DFT results

With r²SCAN+rVV10, we obtain for fcc Pd(100) on cubic BaMoO3(100) an ideal work of separation (W_sep) of 2.27 J/m^2, a smallest cross-interface atomic separation of 2.15 Å and a work function difference (Pd minus BaMoO3) of 1.89 eV.